First-principles data

At the r²SCAN level, Ca2LaN (P4/nmm, No. 129) shows an E_form of -0.73 eV per atom.
At the r²SCAN+U level, mariinskite (BeCr2O4) shows an E_form of -2.58 eV per atom.